Simulation summary

Compound; System; Functional; Remark; Lower bound on log10 of the ratio of uptake rates, Ru(0001) to SiO₂, at 150 °C; Lower bound on log10 of the ratio of uptake rates, Ru(0001) to SiO₂, at 250 °C; Lower bound on log10 of the ratio of uptake rates, Ru(0001) to SiO₂, at 350 °C; Upper limit of log10(R_Ru(0001)/R_SiO₂) for uptake at 150 °C; Upper limit of log10(R_Ru(0001)/R_SiO₂) for uptake at 250 °C; Upper limit of log10(R_Ru(0001)/R_SiO₂) for uptake at 350 °C
Ru(0001) (clean) vs. a-SiO₂ (4.1 OH nm⁻²); "initial uptake of RuO4 after the inhibitor iodoethane (100 Pa; a layer with a one-molecule gap in each cell wherever it stays), precursor partial pressure 10 Pa"; transition-state theory on rev-vdW-DF2//r2SCAN+rVV10 (no better than guessing on published processes); "this method missed its lab check on sticking probabilities; first steps on ideal surfaces, not a film's selectivity; one patch of a glass that a learned potential made; the limits are for a further step that takes 1 s or no time; the slab has a lower form; this approach missed its lab check on selectivity; uptake on Ru(0001) may be too high"; 12.2; 10.7; 9.6; 24.7; 23.1; 21.9